DFT results

According to r²SCAN, an O atom (bonded to 3 Ga; 3.48 Å from the defect) at interstitial H (charge -1; as a hydroxyl; nearest metals In at 2.6 Å, Ga at 2.6 Å, Ga at 3.1 Å, In at 3.3 Å and Ga at 3.4 Å) in underdense amorphous InGaZnO₄ of density 5.53 g/cm³ (remark: not checked against measurements; a learned potential made the glass; metals trap two of the electrons, and in HSE06 such forms are almost never as stable as charge +1; without the cell's charged background, about 0.2 eV higher per unit of positive charge; with the core hole its sign may differ) has an initial-state contribution to the O 1s binding energy shift from the average over O atoms in the defect-free film of 0.64 eV and an initial-state ΔBE(O 1s) vs. the same atom without the defect of -0.23 eV.

According to r²SCAN, an O atom (bonded to 1 In and 3 Zn; 3.87 Å from the defect) at interstitial H (charge +1; as a hydroxyl; nearest metals Zn at 2.4 Å, Zn at 2.5 Å, Zn at 2.6 Å, In at 2.8 Å and In at 3.6 Å) in amorphous phase of In-Ga-Zn-O with 4:2:3 cation stoichiometry (remark: not checked against measurements; a learned potential made the glass; includes a lasting rearrangement of the glass; without the cell's charged background, about 0.2 eV higher per unit of positive charge; with the core hole its sign may differ) has an initial-state contribution to the O 1s binding energy shift from the average over O atoms in the defect-free film of 0.23 eV and an initial-state ΔBE(O 1s) vs. the same atom without the defect of -0.03 eV.

At the r²SCAN level, an O atom (bonded to 3 In and 1 Zn; 2.75 Å from the defect) at an O vacancy holding one H (charge +1; as H on metal; the missing O was bonded to 3 In and 1 Zn; nearest metals In at 2.1 Å, In at 2.2 Å, Zn at 2.4 Å, In at 2.8 Å and In at 3.4 Å) in amorphous phase of In-Ga-Zn-O with 10:1:1 cation stoichiometry (remark: not checked against measurements; a learned potential made the glass; without the cell's charged background, about 0.2 eV higher per unit of positive charge; with the core hole its sign may differ) shows an initial-state contribution to the O 1s binding energy shift from the average over O atoms in the defect-free film of -0.06 eV and an initial-state ΔBE(O 1s) vs. the same atom without the defect of 0.16 eV.

According to r²SCAN, an O atom (neighbours Ga at 1.91 Å (which has 4 O), In at 2.14 Å (5 O), In at 2.14 Å (5 O); 2.58 Å from the defect) at an O vacancy (charge +2; the missing O was bonded to 3 In; nearest metals In at 2.1 Å, In at 2.2 Å, In at 2.6 Å, In at 2.7 Å and Zn at 3.6 Å) in amorphous phase of In-Ga-Zn-O with 3:1:2 cation stoichiometry (remark: not checked against measurements; a learned potential made the glass; without the cell's charged background, about 0.2 eV higher per unit of positive charge; with the core hole its sign may differ) has an initial-state contribution to the O 1s binding energy shift from the average over O atoms in the defect-free film of 0.79 eV and an initial-state ΔBE(O 1s) vs. the same atom without the defect of 0.61 eV.

According to r²SCAN, an O atom (bonded to 3 In and 1 Zn; 2.99 Å from the defect) at interstitial H (charge -1; as H on metal; nearest metals In at 1.9 Å, In at 2.1 Å, In at 2.9 Å, In at 3.0 Å and Zn at 3.4 Å) in amorphous phase of In-Ga-Zn-O with 4:1:1 cation stoichiometry (remark: not checked against measurements; a learned potential made the glass; usually not the lowest form at this charge; without the cell's charged background, about 0.2 eV higher per unit of positive charge; with the core hole its sign may differ) has an initial-state contribution to the O 1s binding energy shift from the average over O atoms in the defect-free film of 0.19 eV and an initial-state ΔBE(O 1s) vs. the same atom without the defect of -0.16 eV.

At the r²SCAN level, an O atom (bonded to 2 In, 1 Ga and 1 Zn; to 1 Ga and 2 Zn without the defect; 3.49 Å from the defect) at an O vacancy (charge 0; the missing O was bonded to 1 In, 1 Ga and 2 Zn; nearest metals Ga at 1.7 Å, In at 1.9 Å, Zn at 2.0 Å, Zn at 2.6 Å and Ga at 2.8 Å) in amorphous phase of In-Ga-Zn-O with 2:1:3 cation stoichiometry (remark: not checked against measurements; a learned potential made the glass; it may ionize in a larger cell; with the core hole its sign may differ) shows an initial-state contribution to the O 1s binding energy shift from the average over O atoms in the defect-free film of 0.13 eV and an initial-state ΔBE(O 1s) vs. the same atom without the defect of -0.24 eV.

According to r²SCAN, an O atom (bonded to 3 In and 1 Zn; 2.77 Å from the defect) at interstitial H (charge +1; as a hydroxyl; nearest metals In at 2.6 Å, In at 2.8 Å, In at 2.8 Å, In at 3.0 Å and Ga at 3.1 Å) in amorphous phase of In-Ga-Zn-O with 2:1:1 cation stoichiometry (remark: not checked against measurements; a learned potential made the glass; without the cell's charged background, about 0.2 eV higher per unit of positive charge; with the core hole its sign may differ) has an initial-state contribution to the O 1s binding energy shift from the average over O atoms in the defect-free film of -0.14 eV and an initial-state ΔBE(O 1s) vs. the same atom without the defect of 0.21 eV.

At the r²SCAN level, an O atom (bonded to 3 In; 3.59 Å from the defect) at an O vacancy (charge 0; the missing O was bonded to 1 In and 2 Ga; nearest metals Ga at 1.6 Å, In at 1.7 Å, Ga at 2.4 Å, Zn at 2.6 Å and In at 3.4 Å) in amorphous phase of In-Ga-Zn-O with 3:1:1 cation stoichiometry (remark: not checked against measurements; a learned potential made the glass; with the core hole its sign may differ) shows an initial-state contribution to the O 1s binding energy shift from the average over O atoms in the defect-free film of -0.12 eV and an initial-state ΔBE(O 1s) vs. the same atom without the defect of -0.19 eV.

At the r²SCAN level, an O atom (bonded to 2 In and 2 Ga; 3.17 Å from the defect) at interstitial H (charge +1; as a hydroxyl; nearest metals Ga at 2.4 Å, In at 2.6 Å, In at 2.6 Å, In at 2.9 Å and In at 3.2 Å) in amorphous indium gallium oxide with an atomic In:Ga ratio of 1:1 (remark: not checked against measurements; a learned potential made the glass; without the cell's charged background, about 0.2 eV higher per unit of positive charge; with the core hole its sign may differ) shows an initial-state contribution to the O 1s binding energy shift from the average over O atoms in the defect-free film of 1.02 eV and an initial-state ΔBE(O 1s) vs. the same atom without the defect of 0.05 eV.

According to r²SCAN, an O atom (of a hydroxyl; neighbours In at 2.12 Å (which has 5 O), In at 2.17 Å (5 O); H at 0.981 Å; 0.98 Å from the defect) at interstitial H (charge -1; as a hydroxyl; nearest metals In at 2.5 Å, In at 2.6 Å, In at 2.8 Å, Zn at 2.8 Å and Ga at 3.0 Å) in amorphous phase of In-Ga-Zn-O with 1:1:2 cation stoichiometry (remark: not checked against measurements; a learned potential made the glass; metals trap two of the electrons, and in HSE06 such forms are almost never as stable as charge +1; includes a lasting rearrangement of the glass; without the cell's charged background, about 0.2 eV higher per unit of positive charge; with the core hole its sign may differ) has an initial-state contribution to the O 1s binding energy shift from the average over O atoms in the defect-free film of 0.51 eV and an initial-state ΔBE(O 1s) vs. the same atom without the defect of 0.91 eV.